Calculated properties

YGe2TaO8 (I-4m2), neutral Ge vacancy (site 2 of 2), 36-atom cell, from the pure elements | MACE-MPA-0 (machine-learned potential) | formation energy E$_f$ 7.06 eV
Cs$_2$SrMnBr$_6$ (P$\bar{3}$m1, trigonal) | r²SCAN+rVV10 | formation energy per atom -2.11 eV per atom
RuAl$_2$ (I4/mmm, tetragonal), point defect Nb$_\text{Al}$, substitution level 1/18 | DFT-LDA (remark: doubtful) | total spin magnetic moment of the cell 0.248 Bohr magnetons | largest on-site spin moment 0.058 Bohr magnetons
Ba$_3$SiGe$_2$O$_9$ (R$\bar{3}$m, rhombohedral) | rigid-ion Morse (force field) | C$_{44}$ 54.82 GPa | highest Gamma-point phonon wavenumber of the calculated cell 896.2 cm-1 | formation energy referenced to the R$\bar{3}$m phases of BaSiO$_3$ and BaGeO$_3$ -22.11 meV/atom | VRH Poisson's ratio 0.274 | polycrystalline longitudinal sound velocity 6.067 km/s | transverse acoustic velocity v$_T$ in polycrystalline form 3.384 km/s
Ni$_3$PtO$_8$ (P$\bar{3}$m1, trigonal) | PBEsol+DMFT | calculated energy band gap 0.42 eV
Ca2PtO4 (Pbam) | MACE-MPA-0+D3(BJ) (machine-learned potential) (remark: without LO-TO splitting) | highest Γ-point phonon frequency 538 cm-1
MnNiSn (F$\bar{4}$3m, cubic), (110) slab, 8.2 Å thick | DFT-LDA | magnetic moment per atom 1.37 μB per atom
Ta$_4$MoSe$_{10}$ (Cm, monoclinic), neutral point defect Vac$_\text{Ta}$ (site 1 of 4), calculated in a cell of 45 atoms | rVV10 (remark: doubtful: it relaxed to a cell whose proportions differ from the given one's by over 8%) | density of states N(E) averaged over approximately E$_F$ ± 0.4 eV 0.563 states/eV per atom